First-principles data

crystal, space group, case, functional, result
Fe-Pt-Ni compound FePt2Ni, No. 119, -, PET-OMat-S (machine-learned potential), lowest optical phonon at the zone centre (negative if imaginary) 137.0 cm⁻¹
EuBa3H4Cl4, No. 107, -, PBEsol, bulk modulus 38 GPa
Cd2Mg6KRbP6, No. 42, -, HSE06, formation energy -0.6 eV per atom
strontium silicide Sr5Si4, No. 12, -, HISS, density of states within about 0.2 eV of the Fermi level 0.237 states/eV per atom
MgS2C2O6F6, No. 148, "freestanding sheet, 1L nanosheet", LAK, electron affinity 0.8 eV
Ca-Pd-In compound CaPdIn2, -, "(001)-oriented film, thickness of about 8 Å, with substitution of the outermost In by Al", HSE06, calculated band gap 0.0 eV
Sr2CN2ClBr, No. 8, "gallium dopant on a carbon site (Ga_C), 25% Ga doping", TM, net spin moment of the cell 1 μB; largest spin moment on one atom 0.460 μB
beryllium magnesium zinc sulfide Be2Mg5ZnS8, No. 5, -, HSE06, volume 20 Å³ per atom
Mg6Pt2Ag, P-3m1, "(10-10) surface, 15.9 Å film", WC, work function 3.0 eV
strontium tin fluoride SrSnF6, No. 149, -, HSE06, calculated widest gap near the Fermi level 8.036 eV; calculated gap between filled and empty levels 8.036 eV
Zn2Cd4S3Te3, No. 156, "indium dopant on a cadmium site (In_Cd) (site 2 of 4), 1-in-12 replacement", PET-OMat-S (machine-learned potential), substitution energy 0.7 eV
RuCo2CuAl4, C2/m, "Ni substituting for Co, 1 in 8", r²SCAN, density of states within about 0.4 eV of the Fermi level 0.364 states/eV per atom
Pt2ZrSe5Te, No. 8, "freestanding sheet, number of layers: 3", optB88-vdW, electron effective mass 0.71 electron masses
W-Al compound WAl5, No. 182, "yttrium dopant on a tungsten site (Y_W), 1-in-8 replacement", HSE06, density of states within about 0.4 eV of the Fermi level 0.189 states/eV per atom
potassium silver ruthenium chloride KAgRuCl6, No. 149, -, r²SCAN, largest spin moment on one atom 1.290 μB
cesium rubidium lithium selenide CsRbLi2Se2, No. 99, -, r²SCAN, lattice constant a 4.643 Å; lattice constant c 7.808 Å